Simulation summary

When the reaction Hf(NMe2)4 → C8H23HfN4* + H* (by C-H scission; Hf(NMe2)4 = tetrakis(dimethylamido)hafnium) at a full inhibitor layer of trimethoxy(propyl)silane (bound by Si(nPr)(OMe)3 → SiC6H15O3* + ½ H2; 1.9 per nm²) on clean Ru(0001) (cell footprint 1.57 nm²) is calculated with optB88-vdW//r²SCAN+rVV10 (remark: not checked against measurements), the saddle-point energy relative to the isolated reactants is 0.55 eV, the activation energy from the adsorbed state is 1.50 eV, the shift of the transition-state energy by the inhibitor, inhibited less uninhibited surface, each at its best site is 3.27 eV and the energy change of reaction from isolated reactants to adsorbed products is -0.15 eV.

We ran optB88-vdW//r²SCAN+rVV10 on the reaction Hf(NMe2)4 → Hf(NMe2)3* + NMe2* (Hf(NMe2)4 = tetrakis(dimethylamido)hafnium) at a full inhibitor layer of butanal (bound by butanal → C4H7O* + ½ H2; 4.0 per nm²), less one molecule per cell, on bare W(110) (1.48 nm² cell) (remark: not checked against measurements) and found that its saddle-point energy relative to the isolated reactants is -0.73 eV, its activation energy from the adsorbed state is 0.57 eV, its shift of the transition-state energy by the inhibitor, inhibited less uninhibited surface, each at its best site is 2.23 eV and its energy change of reaction from isolated reactants to adsorbed products is -1.07 eV.